SevenNet-0 (machine-learned potential) run on Sn2AsTe (space group R-3m) finished: formation energy = -0.19 eV per atom
r2SCAN+D3(BJ)-ATM run on wurtzite beryllium oxide (space group P6₃mc), +2.25% shear strain between [1-100] and [11-20] finished: computed smallest direct gap = 8.590 eV [observed: unstrained BeO (P63mc): band gap = 10.6 eV]
rev-vdW-DF2 run on MoP (space group P-6m2) finished: density of states within about 0.4 eV of the Fermi level = 0.413 states/eV per atom
r²SCAN run on Ga2Al2P3N (space group P3m1) finished: formation energy = -0.51 eV per atom
r²SCAN run on NbSiAs (space group P4/nmm), -3% biaxial strain in the (110) plane, other dimensions held finished: electron-phonon coupling constant λ = 0.185, electrons' mean free path at 300 K = 14.29 nm
r2SCAN+rVV10 run on Cd₃Hg₃Se₂Te₄ (space group Cm) finished: formation energy = -0.37 eV per atom
GGA-PBEsol run on NbWSi (space group Pnma) finished: volume = 15.3 Å³ per atom
GGA-PBEsol run on LaMn2Sb2 (space group P-3m1) (remark: without LO-TO splitting) finished: highest zone-center phonon frequency = 224 cm⁻¹